Calculations on a Hf interstitial (Hf_i) in HfSi (space group Pnma, no. 62) with r2SCAN + transition-state theory with r2SCAN vibrations (remark: this method missed its lab check on diffusion in compounds; its lowest form is Hf on Si's site plus Si interstitial; a lower path may exist) yield a log10 of the defect diffusion coefficient along the a axis in cm²/s at 300 °C of -18.3.